First-principles data

[r2SCAN] glassy InGaZnO4, Zn atom (bonded to 4 O; 3.28 Å from the defect) at interstitial H (charge +1; as a hydroxyl; nearest metals Ga at 2.4 Å, Ga at 2.5 Å, In at 2.5 Å, In at 2.6 Å and Zn at 3.3 Å) (remark: such values missed their lab check; a learned potential made the glass): zinc-67 quadrupolar coupling C_Q = -20.3 MHz, quadrupolar asymmetry = 0.86
[LAK on r2SCAN geometries] amorphous 1:1:2 indium-gallium-zinc oxide, Zn atom (bonded to 4 O; 3.83 Å from the defect) at an O vacancy holding one H (charge -1; as H on metal; the missing O was bonded to 2 In and 2 Zn; nearest metals Zn at 1.6 Å, In at 1.9 Å, Zn at 2.3 Å, In at 2.8 Å and Zn at 3.5 Å) (remark: such values missed their lab check; a learned potential made the glass; metals trap two of the electrons, and in HSE06 such forms are almost never as stable as charge +1): zinc-67 quadrupolar coupling C_Q = -13.2 MHz
[HSE06 on r2SCAN geometries] a-In-Zn-O (cation ratio In:Zn = 2:1), Zn atom (bonded to 4 O; 3.04 Å from the defect) at interstitial H (charge -1; as H on metal; nearest metals Zn at 1.7 Å, In at 1.8 Å, Zn at 3.0 Å, In at 3.2 Å and In at 3.3 Å) (remark: such values missed their lab check; a learned potential made the glass; usually not the lowest form at this charge; the sign means little, as η is near 1): zinc-67 quadrupolar coupling C_Q = 25.5 MHz
[r2SCAN] amorphous 3:1:2 indium-gallium-zinc oxide, Zn atom (bonded to 3 O; 3.22 Å from the defect) at interstitial H (charge -1; as H on metal; nearest metals Zn at 1.7 Å, Ga at 1.8 Å, In at 2.6 Å, Ga at 3.2 Å and Zn at 3.2 Å) (remark: such values missed their lab check; a learned potential made the glass; usually not the lowest form at this charge): zinc-67 quadrupolar coupling C_Q = -50.4 MHz, quadrupolar asymmetry = 0.69
[r2SCAN] amorphous In-Ga-Zn oxide (In:Ga:Zn = 5:1:3), Zn atom (bonded to 5 O; to 4 O without the defect; 2.41 Å from the defect) at interstitial H (charge -1; as a hydroxyl; nearest metals Zn at 2.4 Å, In at 2.6 Å, In at 2.7 Å, In at 2.7 Å and In at 2.8 Å) (remark: such values missed their lab check; a learned potential made the glass; it may ionize in a larger cell; metals trap two of the electrons, and in HSE06 such forms are almost never as stable as charge +1): zinc-67 quadrupolar coupling C_Q = 18.9 MHz, quadrupolar asymmetry = 0.61
[r2SCAN] a-In-Zn-O (cation ratio In:Zn = 1:3), Zn atom (bonded to 4 O; 2.91 Å from the defect) at interstitial H (charge -1; as a hydroxyl; nearest metals Zn at 2.3 Å, Zn at 2.4 Å, Zn at 2.5 Å, Zn at 2.7 Å and Zn at 2.9 Å) (remark: such values missed their lab check; a learned potential made the glass; it may ionize in a larger cell; metals trap two of the electrons, and in HSE06 such forms are almost never as stable as charge +1; includes a lasting rearrangement of the glass): zinc-67 quadrupolar coupling C_Q = 27.2 MHz, quadrupolar asymmetry = 0.66
[HSE06 on r2SCAN geometries] amorphous In-Ga-Zn oxide (In:Ga:Zn = 2:1:1), Zn atom (bonded to 4 O at 1.90 to 2.09 Å), defect-free, quenched sample 3 (remark: such values missed their lab check; a learned potential made the glass): zinc-67 quadrupolar coupling C_Q = 27.4 MHz
[LAK on r2SCAN geometries] amorphous 1:3:6 indium-gallium-zinc oxide, Zn atom (neighbours O at 1.90, 1.94 and 2.08 Å; H at 1.72 Å; nearest metal In at 2.84 Å; 1.72 Å from the defect) at an O vacancy holding two H (charge 0; as two H on metals; the missing O was bonded to 1 In, 1 Ga and 1 Zn; nearest metals Ga at 2.2 Å, Zn at 2.2 Å, In at 2.3 Å, Zn at 3.3 Å and Zn at 3.5 Å) (remark: such values missed their lab check; a learned potential made the glass): zinc-67 quadrupolar coupling C_Q = 24.9 MHz, quadrupolar asymmetry = 0.59
[LAK on r2SCAN geometries] amorphous 5:1:6 indium-gallium-zinc oxide, Zn atom (bonded to 5 O; 2.81 Å from the defect) at an O vacancy holding one H (charge -1; as H on metal; the missing O was bonded to 1 In and 3 Zn; nearest metals Zn at 1.6 Å, Zn at 1.8 Å, In at 2.0 Å, Zn at 2.2 Å and Zn at 3.1 Å) (remark: such values missed their lab check; a learned potential made the glass; it may ionize in a larger cell; metals trap two of the electrons, and in HSE06 such forms are almost never as stable as charge +1): zinc-67 quadrupolar coupling C_Q = 29.0 MHz
[HSE06 on r2SCAN geometries] amorphous Ga-Zn oxide (Ga:Zn = 1:1), Zn atom (bonded to 4 O at 1.87 to 1.97 Å), defect-free, quenched sample 1 (remark: such values missed their lab check; a learned potential made the glass): zinc-67 quadrupolar coupling C_Q = -19.8 MHz
[LAK on r2SCAN geometries] a-In-Zn-O (cation ratio In:Zn = 1:2), Zn atom (bonded to 4 O; 2.29 Å from the defect) at an O vacancy holding two H (charge 0; as two H on metals; the missing O was bonded to 4 In; nearest metals In at 2.3 Å, In at 2.6 Å, In at 2.6 Å, In at 2.8 Å and Zn at 3.0 Å) (remark: such values missed their lab check; a learned potential made the glass; the sign means little, as η is near 1): zinc-67 quadrupolar coupling C_Q = -24.4 MHz
[r2SCAN] amorphous 4:1:1 indium-gallium-zinc oxide, Zn atom (bonded to 5 O; 2.69 Å from the defect) at an O vacancy (charge 0; the missing O was bonded to 3 In and 1 Zn; nearest metals In at 1.9 Å, In at 2.0 Å, In at 2.4 Å, Zn at 2.7 Å and Ga at 3.6 Å) (remark: such values missed their lab check; a learned potential made the glass; it may ionize in a larger cell): zinc-67 quadrupolar coupling C_Q = -24.6 MHz, quadrupolar asymmetry = 0.79
[LAK on r2SCAN geometries] amorphous 2:1:2 indium-gallium-zinc oxide, Zn atom (bonded to 5 O at 1.96 to 2.29 Å), quenched structure 1, no defects (remark: such values missed their lab check; a learned potential made the glass): zinc-67 quadrupolar coupling C_Q = -26.0 MHz
[r2SCAN] a-Ga-Zn-O (cation ratio Ga:Zn = 1:5), Zn atom (bonded to 4 O; 3.81 Å from the defect) at interstitial H (charge -1; as a hydroxyl; nearest metals Zn at 2.4 Å, Zn at 2.4 Å, Zn at 2.6 Å, Zn at 2.6 Å and Zn at 2.7 Å) (remark: such values missed their lab check; a learned potential made the glass; metals trap two of the electrons, and in HSE06 such forms are almost never as stable as charge +1; includes a lasting rearrangement of the glass): zinc-67 quadrupolar coupling C_Q = 38.5 MHz, quadrupolar asymmetry = 0.17
[LAK on r2SCAN geometries] amorphous In-Ga-Zn oxide (In:Ga:Zn = 2:2:1), Zn atom (bonded to 4 O; 3.65 Å from the defect) at interstitial H (charge +1; as a hydroxyl; nearest metals In at 2.3 Å, In at 2.6 Å, In at 2.7 Å, In at 2.7 Å and Ga at 3.0 Å) (remark: such values missed their lab check; a learned potential made the glass; includes a lasting rearrangement of the glass): zinc-67 quadrupolar coupling C_Q = 29.2 MHz
[LAK on r2SCAN geometries] amorphous 1:3:2 indium-gallium-zinc oxide, Zn atom (bonded to 4 O; 3.99 Å from the defect) at an O vacancy holding one H (charge -1; as H on metal; the missing O was bonded to 3 Ga and 1 Zn; nearest metals Ga at 2.0 Å, Ga at 2.2 Å, Ga at 2.4 Å, Zn at 2.4 Å and Ga at 3.0 Å) (remark: such values missed their lab check; a learned potential made the glass; it may ionize in a larger cell; metals trap two of the electrons, and in HSE06 such forms are almost never as stable as charge +1; includes a lasting rearrangement of the glass): zinc-67 quadrupolar coupling C_Q = 24.3 MHz